First-principles data

Compound	Symmetry	Theory	B_0 [GPa]
SmCu₂Si₂	#139	r²SCAN	123
SrRu₂Ga₂B	#123	r²SCAN	118
YAgW₂O₈	#12	r²SCAN	115
Y₂RhSnSi	#12	r²SCAN	94
Cr2Ti7O17	P-1	r2SCAN+U	212
Mg₂Pt₃Al₂	#166	r²SCAN	132
Cr₂V₄O₁₃	#14	r2SCAN+U	48
Ca₂LaYTe₄	#10	r2SCAN+rVV10	52
MoFeP₂	#194	r²SCAN	189
Ca₂MnGaO₅	#62	r2SCAN+U	137
Hf₅P₆	#12	r²SCAN	114
Ga7S10	R32	r²SCAN	27
SrMnRuGe₂	#119	r²SCAN	77
Mg2Pd3Zn4	C2/m	r²SCAN	111
Sc₂ZnAl	#225	r²SCAN	82
LaPdZn	#189	r²SCAN	78